With DFT-r2SCAN, we obtain for interstitial Be at the Ga core of the 30° Shockley partial in GaSb (space group F-43m) (Burgers vector 1/6⟨112⟩, line along ⟨110⟩, glide plane (111), core structure: glide set, with its core atoms paired along the line, one defect per 17.3 Å of line) a d_NN(Be), bulk, q = 0 of 2.46 Å, a Löwdin atomic charge on Be in the bulk (q = 0) of 1.31 e and a relaxation volume Ω_rel in the bulk for charge state 0 of 4.2 Å^3.
With DFT-r2SCAN, we obtain for an extra Be atom in organosilicate glass (SiCOH) with CH2 as a quarter of its bridges (charge +2, mean over cells' lowest sites) (remark: this method missed its lab check; the glass is a bond-switching model) a minimum interatomic distance to Be of 1.61 Å.